single Zn atom adsorbed at a close-packed step of Ag(100) by transition-state theory on r2SCAN+rVV10 (remark: this method missed its lab check on barriers; a lower route may have been missed) => rate per path of descending the step by a hop (25 °C) 75000 s⁻¹, rate per path of descending the step by a hop (100 °C) 2.8e+06 s⁻¹, rate per path of descending the step by a hop (250 °C) 1.8e+08 s⁻¹, rate per path of descending the step by a hop (400 °C) 1.8e+09 s⁻¹
single Al atom adsorbed at a close-packed step of Rh(100) by transition-state theory on PBEsol (remark: the same calculation in r2SCAN+rVV10 missed its lab check on barriers) => rate per path of descending the step by a hop (25 °C) 4.5e-10 s⁻¹, rate per path of descending the step by a hop (100 °C) 1.3e-05 s⁻¹, rate per path of descending the step by a hop (250 °C) 1.7 s⁻¹, rate per path of descending the step by a hop (400 °C) 1100 s⁻¹
single Ni atom adsorbed at a close-packed step of Ir(100) by transition-state theory on PBEsol with r2SCAN+rVV10's prefactor (remark: the same calculation in r2SCAN+rVV10 missed its lab check on barriers; functionals disagree on its spin) => rate per path of descending the step by a hop (25 °C) 4.1e-08 s⁻¹, rate per path of descending the step by a hop (100 °C) 0.00044 s⁻¹, rate per path of descending the step by a hop (250 °C) 17 s⁻¹, rate per path of descending the step by a hop (400 °C) 5900 s⁻¹
a single Ag adatom at an A step (with a square microfacet) of Al(111) by transition-state theory on r2SCAN+rVV10 (remark: this method missed its lab check on barriers; only a scale, as the barrier is under 3 kT) => rate per path of descending the step by a hop (400 °C) 1.2e+11 s⁻¹